Ni2Al3 [P-3m1], Cr on Al's site, the lowest of the inequivalent sites, rich limits set by the pure elements or spontaneous vacancies, ignoring other compounds / DFT (r2SCAN) (remark: not checked against measurements) / Cr impurity formation energy in the Ni-rich limit, referenced to bulk Cr 0.81 eV / Cr impurity formation energy in the Al-rich limit, referenced to bulk Cr 1.88 eV
bare AlN(10-10), ordered monolayer of the amine C4H11N (R-NH2 → RNH2*, R = butyl), 2.59 molecules per nm², 2 per cell / r2SCAN+rVV10 on rev-vdW-DF2 geometries (remark: not checked against measurements; protons moved, so the layer isn't quite the equation's product) / energy of reaction per attached molecule starting from the unfunctionalised substrate and the gas (negative if downhill) -3.07 eV
aqueous cleavage of the Si-O bond of Si-OH at a corner of the cube Si8O12, whose other corners bear H (a cluster model of SiO2) by F⁻, 3 additional explicit H₂O, etchant at 1 mol L⁻¹, associative reaction path / r2SCAN-D4/SMD//B3LYP-D4 (remark: this method missed its lab check) / Gibbs free energy of the reactant complex relative to the separated reactants at 25 °C 11.4 kJ mol⁻¹ / G_rel of the 1st TS (forming Si–F bond, 25 °C, zero at separated reactants) 42.0 kJ mol⁻¹ / ΔG(INT) vs. separated reactants (adduct, 25 °C) 22.0 kJ mol⁻¹ / ΔG‡(TS2) with respect to the separated reactants for Si–O bond scission at 25 °C 99.5 kJ mol⁻¹ / Gibbs free energy of the product complex relative to the separated reactants at 25 °C 86.1 kJ mol⁻¹
reaction Mo(C6H6)2* + O* → Mo(C6H6)* + cyclo[CH(O)CHCHCHCHCH]* on Mo(111) / RPBE//rev-vdW-DF2 (remark: the path may rise further; only an estimate, as no saddle converged) / E_TS − E_IS, with the reactants adsorbed separately as the initial state 0.72 eV
polar orthorhombic (Pca21) Hf₀.₅Zr₀.₅O₂ with N on 3.12% of the anion sites and compensating vacancies on 1.56% of the O sites, biaxially strained (0%) (111) film, single Hf₁₆Zr₁₆O₆₁N₂ SQS, coherent polarization reversal, O-crossing path through Pbcm (cation planes traversed) / DFT (r2SCAN) (remark: not checked against measurements) / energy barrier for polarization reversal 177.1 meV per formula unit / ΔE between final and initial polarization states, E_final − E_initial, with dopants kept on their original sites 17.6 meV per formula unit / P_s = ΔP/2 along the c axis 68.2 μC/cm²
aqueous oxidation of the Si-H bond of SiH2(CH3)-H (a cluster model of hydrogen-rich SiC or SiCO) by peracetic acid, explicit solvation by 3 further H2O, 1 mol/L etchant, a pathway other than the lowest identified, oxidation proceeding in one step / r2SCAN-D4/SMD//B3LYP-D4 (remark: this method missed its lab check) / overall free-energy barrier ΔG‡ (25 °C, largest climb from the reactants or any earlier minimum) 99.3 kJ mol⁻¹
non-crystalline In–Ga–Zn oxide with [In]:[Ga]:[Zn] = 1:1:4, O atom (bonded to 1 In, 1 Ga and 1 Zn; 2.60 Å from the defect) at an O vacancy (charge +2; the missing O was bonded to 1 In and 3 Zn; nearest metals Zn at 1.8 Å, Zn at 2.0 Å, Zn at 2.2 Å, In at 2.4 Å and Ga at 3.5 Å) / DFT (r2SCAN) (remark: not checked against measurements; a learned potential made the glass; without the cell's charged background, about 0.2 eV higher per unit of positive charge; with the core hole its sign may differ) / initial-state O 1s core-level binding energy shift relative to the O average in the defect-free film -0.13 eV / defect-induced initial-state shift in the O 1s binding energy of the same atom 0.33 eV
non-crystalline In–Ga–Zn oxide with [In]:[Ga]:[Zn] = 3:2:1, In atom (bonded to 5 O; to 6 O without the defect; 2.17 Å from the defect) at an O vacancy (charge 0; the missing O was bonded to 2 In, 1 Ga and 1 Zn; nearest metals Zn at 1.5 Å, Ga at 1.7 Å, In at 2.2 Å, In at 2.7 Å and In at 3.2 Å) / DFT (r2SCAN) (remark: not checked against measurements; a learned potential made the glass; with the core hole its sign may differ) / initial-state In 1s core-level binding energy shift relative to the In average in the defect-free film 0.64 eV / defect-induced initial-state shift in the In 1s binding energy of the same atom 0.26 eV
non-crystalline In–Ga–Zn oxide with [In]:[Ga]:[Zn] = 1:1:2, Ga atom (neighbours O at 1.82, 1.85 and 1.86 Å; H at 1.65 Å; nearest metal Ga at 3.01 Å; 1.65 Å from the defect) at an O vacancy holding one H (charge +1; as H on metal; the missing O was bonded to 1 Ga and 2 Zn; nearest metals Ga at 1.9 Å, Zn at 1.9 Å, Zn at 2.5 Å, Ga at 3.3 Å and Zn at 3.4 Å) / r2SCAN ΔSCF (remark: not checked against measurements; a learned potential made the glass; without the cell's charged background, about 0.2 eV higher per unit of positive charge) / Ga 2p binding energy relative to the average for gallium in the defect-free film 0.35 eV
gaseous ZrCl2(NH2), name: amidodichlorozirconium / binary-encounter-Bethe (BEB) theory on G0W0 levels//ωB97X-D3(BJ) (remark: not checked against measurements) / total electron impact ionisation cross-section at 50 eV 14.2 Å² / total electron impact ionisation cross-section at 70 eV 14.7 Å² / total electron impact ionisation cross-section at 100 eV 14.1 Å² / total electron impact ionisation cross-section at 200 eV 10.9 Å² / total electron impact ionisation cross-section at 500 eV 6.29 Å² / total electron impact ionisation cross-section at 1000 eV 3.78 Å²
wurtzite GaN [P63mc], B on Ga's site next to Zn on Ga's site, charge 0, spin 1/2, about C1 symmetry, nucleus: Ga with 4 N at 1.94 to 1.96 Å, 3.5 Å from the atom with the most spin / hybrid DFT (HSE06) (remark: the isotropic part lacks core polarization) / ⁶⁹Ga isotropic hyperfine coupling -9.71 MHz / dipolar hyperfine coupling T(⁶⁹Ga) (A∥ = A_iso + 2T) 0.48 MHz
Si(OH)F₂-OSiH₃ cluster model of SiO₂ at the third transition state of silicon–oxygen bond scission by OH⁻ in water, 4 further explicit waters, etchant at 1 mol/L, associative path; at this point: Si-O breaks / B3LYP-D4/C-PCM / Si(central)–O(leaving) bond length 2.610 Å / magnitude of the imaginary vibrational frequency 108 cm⁻¹